First-principles data

## (11-20)-oriented InGaAsBi surface [R3m, rhombohedral], 11.0 Å film
PBEsol results
ionisation energy: 4.41 eV